DFT results

| Formula | Symmetry | Case | Functional | Remark | Result |
|---|---|---|---|---|---|
| Lu-Pd-Sn compound LuPdSn | P31m, no. 157 | neutral vacant Sn site (Va(Sn)), supercell of 27 atoms | DFT-r2SCAN | - | average displacement of first-nearest-neighbor atoms away from the defect site 0.060 Å; maximum host-atom displacement 0.108 Å |
| Cd3STe2 | P3m1, no. 156 | neutral vacant Cd site (Va(Cd)) (site 4 of 6), supercell of 48 atoms | DFT-r2SCAN | - | average displacement of first-nearest-neighbor atoms away from the defect site -0.275 Å; maximum host-atom displacement 0.283 Å |
| Sn2BiSbSe5 | Cm, no. 8 | neutral Sn on the Sb site (Sn(Sb)), supercell of 36 atoms | DFT-r2SCAN | - | average displacement of first-nearest-neighbor atoms away from the defect site 0.045 Å; maximum host-atom displacement 0.146 Å |
| K2Cu3Se4O12 | P-1, no. 2 | neutral vacant Se site (Va(Se)) (site 1 of 2), supercell of 42 atoms | DFT-r2SCAN | - | average displacement of first-nearest-neighbor atoms away from the defect site -0.603 Å; maximum host-atom displacement 1.379 Å |
| iron cobalt silicide Fe14CoSi | Cmmm, no. 65 | neutral vacant Fe site (Va(Fe)) (site 1 of 6), supercell of 32 atoms | DFT-r2SCAN | - | average displacement of first-nearest-neighbor atoms away from the defect site -0.099 Å; maximum host-atom displacement 0.112 Å |
| thallium indium iodide TlIn4I5 | C2/m, no. 12 | neutral vacant In site (Va(In)) (site 2 of 2), supercell of 30 atoms | DFT-PBEsol | - | average displacement of first-nearest-neighbor atoms away from the defect site 0.056 Å; maximum host-atom displacement 0.172 Å |
| bismuth indium nickel oxide BiInNi2O6 | R3, no. 146 | neutral vacant In site (Va(In)), supercell of 40 atoms | DFT-r2SCAN | - | average displacement of first-nearest-neighbor atoms away from the defect site 0.150 Å; maximum host-atom displacement 0.222 Å |
| Ga7N3As4 | R3 | neutral Ga vacancy (site 3 of 3), 42-atom cell | DFT-r2SCAN | doubtful: the result may have an error that comes from the set-up or the analysis | average displacement of first-nearest-neighbor atoms away from the defect site 0.365 Å |
| Mn-Fe-Pt-Pd compound MnFe8Pt2Pd | Pm, no. 6 | neutral Fe on the Pt site (Fe(Pt)) (next to 11 Fe and 1 Mn), supercell of 24 atoms | DFT-PBEsol | not the ground state | average displacement of first-nearest-neighbor atoms away from the defect site -0.042 Å; maximum host-atom displacement 0.241 Å |
| Y-Ru-Rh compound Y4Ru3Rh | P4/mmm, no. 123 | neutral vacant Rh site (Va(Rh)), supercell of 32 atoms | DFT-r2SCAN | - | average displacement of first-nearest-neighbor atoms away from the defect site -0.015 Å; maximum host-atom displacement 0.018 Å |
| In7GaSe4S4 | P1, no. 1 | neutral vacant In site (Va(In)) (site 2 of 7), supercell of 32 atoms | rVV10 | - | average displacement of first-nearest-neighbor atoms away from the defect site -0.416 Å; maximum host-atom displacement 1.487 Å |
| UAsSb | P4/nmm, no. 129 | neutral Sb on the As site (Sb(As)), supercell of 24 atoms | DFT-PBEsol | - | average displacement of first-nearest-neighbor atoms away from the defect site 0.029 Å; maximum host-atom displacement 0.118 Å |
| Co-Ni-Cu-Al compound CoNi2Cu3Al6 | Cmmm, no. 65 | neutral vacant Al site (Va(Al)) (14-fold site), supercell of 24 atoms | DFT-r2SCAN | - | average displacement of first-nearest-neighbor atoms away from the defect site -0.043 Å; maximum host-atom displacement 0.195 Å |
| Mg3PdCu | Cmcm | neutral Mg-on-Cu antisite, 30-atom cell | DFT-r2SCAN | - | average displacement of first-nearest-neighbor atoms away from the defect site 0.135 Å; maximum host-atom displacement 0.142 Å |
| Au-Cu-In compound AuCu2In | I-4m2, no. 119 | neutral vacant Au site (Va(Au)), supercell of 36 atoms | DFT-r2SCAN | - | average displacement of first-nearest-neighbor atoms away from the defect site -0.043 Å; maximum host-atom displacement 0.244 Å |
| strontium zinc nitride Sr3ZnN | Pm-3m, no. 221 | neutral vacant Zn site (Va(Zn)), supercell of 35 atoms | DFT-r2SCAN | - | average displacement of first-nearest-neighbor atoms away from the defect site 0.061 Å; maximum host-atom displacement 0.065 Å |